DFT results

amorphous Al67Sc24Si9 oxide was studied in HSE06 (remark: a learned potential made the glass), where its calculated Eg including tail states equals 5.401 eV.
non-crystalline Zn0.79Si0.21Ox was studied in r²SCAN+rVV10 (remark: a learned potential made the glass), where its vibrational specific heat (harmonic, T = 500 K) equals 0.631 J g⁻¹ K⁻¹ and its vibrational specific heat (harmonic, T = 600 K) equals 0.654 J g⁻¹ K⁻¹.
non-crystalline Si0.6Y0.4Ox was studied in r²SCAN+rVV10 (remark: a learned potential made the glass), where its vibrational specific heat (harmonic, T = 500 K) equals 0.713 J g⁻¹ K⁻¹ and its vibrational specific heat (harmonic, T = 600 K) equals 0.750 J g⁻¹ K⁻¹.
Within r²SCAN+rVV10, amorphous Zn77In13Si10 oxide (remark: a learned potential made the glass) is found to have a 300 K min. thermal conductivity (Cahill-Pohl) of 0.93 W/m-K, a high-temperature limit of the Cahill-Pohl minimum thermal conductivity of 1.0 W/m-K, a compressional wave velocity of 5.12 km/s and a shear sound velocity of 2.51 km/s.
Within r²SCAN+rVV10, amorphous Si66Ca21Y13 oxynitride with 29% N (remark: a learned potential made the glass; this method failed its lab check; its conductivities tend to be low) is found to have an Allen-Feldman thermal conductivity at 100 K of 0.435 W/m-K, an Allen-Feldman thermal conductivity at 150 K of 0.608 W/m-K, an Allen-Feldman thermal conductivity at 200 K of 0.728 W/m-K, an Allen-Feldman thermal conductivity at 250 K of 0.814 W/m-K, an Allen-Feldman thermal conductivity at 400 K of 0.962 W/m-K and an Allen-Feldman thermal conductivity at 500 K of 1.01 W/m-K.
Within HSE06, interstitial Cl in non-crystalline niobium-oxygen (28.6 at.% Nb and 71.4 at.% O) (remark: this method missed its lab check; a learned potential made the glass; often inside a band) is found to have a site-to-site standard deviation of the vertical transition level (0 → +1) relative to the valence band maximum of 0.23 eV.
Within r²SCAN+rVV10, non-crystalline Si0.81N0.12O0.07 (density 2.475 g/cm³) (remark: a learned potential made the glass) is found to have a vibrational specific heat (harmonic, T = 100 K) of 0.273 J g⁻¹ K⁻¹, a vibrational specific heat (harmonic, T = 150 K) of 0.436 J g⁻¹ K⁻¹, a vibrational specific heat (harmonic, T = 200 K) of 0.562 J g⁻¹ K⁻¹, a vibrational specific heat (harmonic, T = 250 K) of 0.655 J g⁻¹ K⁻¹, a vibrational specific heat (harmonic, T = 300 K) of 0.722 J g⁻¹ K⁻¹ and a vibrational specific heat (harmonic, T = 400 K) of 0.810 J g⁻¹ K⁻¹.
Within r²SCAN+rVV10, non-crystalline Ge0.42Se0.3As0.28 (remark: a learned potential made the glass) is found to have a high-frequency relative permittivity (ε∞) of 14.9 and a static dielectric constant of 21.8.
amorphous Hf59Zr41 oxynitride with 27% N was studied in r²SCAN+rVV10 (remark: a learned potential made the glass), where its material density equals 8.07 g/cm³.
Within r²SCAN+rVV10, non-crystalline hafnium aluminum silicon oxynitride (Hf0.9Al0.05Si0.05O0.79N0.79) (remark: a learned potential made the glass) is found to have an average Born effective charge of Al of 3.01 e, an average Born effective charge of Hf of 4.84 e, an average Born effective charge of N of -3.27 e, an average Born effective charge of O of -2.68 e and an average Born effective charge of Si of 3.41 e.
non-crystalline Nb0.32Ba0.09Te0.59Ox was studied in r²SCAN+rVV10 (remark: a learned potential made the glass; this method failed its lab check; its conductivities tend to be low), where its Allen-Feldman thermal conductivity at 600 K equals 0.622 W/m-K.
Within r²SCAN+rVV10, non-crystalline gallium indium zinc oxide (In/(Ga+In+Zn) = 0.26, Zn/(Ga+In+Zn) = 0.2) (remark: a learned potential made the glass) is found to have a high-frequency relative permittivity (ε∞) of 3.90 and a static dielectric constant of 12.9.